crystal, space group, system, experiment, method, remark, result
(110)-oriented NiCu5 surface, P4/mmm, slab thickness = 3.6 Å, -, rSCAN, doubtful: it includes the strain energy of another functional's geometry, surface energy per unit area 1.87 J/m^2
(11-20)-oriented 2H-Ag surface, -, slab thickness = 4.3 Å, Ag (Fm-3m): mean surface energy = 1.14 J/m², DFT-PBEsol, -, surface energy per unit area 1.18 J/m^2
double perovskite MgLa2TiO6, -, -, -, DFT-PBEsol, -, shortest interatomic distance d_min 1.955 angstrom
NiSi, -, "thin (001)-oriented layer, approx. thickness 11 Å, Pd instead of the outermost Ni", -, DFT-PBE, -, "near-Fermi-level density of states (DOS, window half-width ≈ 0.2 eV) 0.334 states/eV per atom"
MgZn2O3, Cmc2_1, "substitutional N impurity at the O site (site 2 of 3), 16.7% N substitution", -, DFT-PBE, -, lattice parameter along the a axis 3.252 angstrom; cell parameter along the b axis 17.27 angstrom; c lattice constant 5.260 angstrom; avg. dopant–NN distance (4 neighbors) 2.011 angstrom; relative change in volume per atom 0.279 %
WMoSe3Te, P3m1, "neutral missing Se atom (site 3 of 3), 24-atom supercell, elemental reference states", -, MACE-MPA-0+D3(BJ) (machine-learned potential), -, E_f 3.03 eV
InAl2BP4, P3m1, -, -, DFT (LDA), doubtful: the gap is so narrow that the bands may be crossed or inverted, calculated band gap 0.12 eV
(10-10)-oriented Mg3SeTe2 surface, P6_3mc, slab thickness = 7.8 Å, -, MACE-MPA-0 (machine-learned potential), -, surface energy per unit area 0.28 J/m^2
Ge2SSe, Pmc21, "sheet, 1 layer", -, DFT (LDA), -, EA 3.50 eV
Sr4Se3S, Pm-3m, "neutral S self-interstitial, 32-atom supercell, elemental reference states", -, PET-OMat-S (machine-learned potential), -, E_f 0.90 eV
hexagonal Na3Bi, P6_3/mmc, -, -, DFT (LDA), -, cell volume per atom 29.0 Å³/atom
Ti3CN2, P2_1/m, -, -, DFT (LDA), -, lattice parameter along the a axis 5.156 angstrom; cell parameter along the b axis 2.973 angstrom; c lattice constant 7.281 angstrom
TiInO3, R3c, -, -, MACE-MPA-0 (machine-learned potential), -, shear modulus (VRH average) 50.51 GPa; VRH Young's modulus 136.8 GPa; maximum zone-centre phonon frequency ω_max of the modelled cell 578.6 1/cm; ν_H 0.354; longitudinal acoustic velocity (polycrystalline average) 6.153 km/s; transverse elastic wave velocity in the polycrystal 2.922 km/s
(111)-oriented Ru2P surface, Fm-3m, slab thickness = 15.8 Å, -, DFT (LDA), -, "near-Fermi-level density of states (DOS, window half-width ≈ 0.2 eV) 1.259 states/eV per atom"
Sn3SSe5, R3, -, -, PBE+D3(BJ), -, electron effective mass m* 0.28 m_0
Cd2SeS, P-4m2, -, -, MACE-MPA-0 (machine-learned potential), -, shear modulus (VRH average) 13.53 GPa; VRH Young's modulus 36.84 GPa; mixing energy relative to CdSe and CdS in the F-43m structure 4.602 meV per atom; ν_H 0.362; longitudinal acoustic velocity (polycrystalline average) 3.555 km/s; transverse elastic wave velocity in the polycrystal 1.654 km/s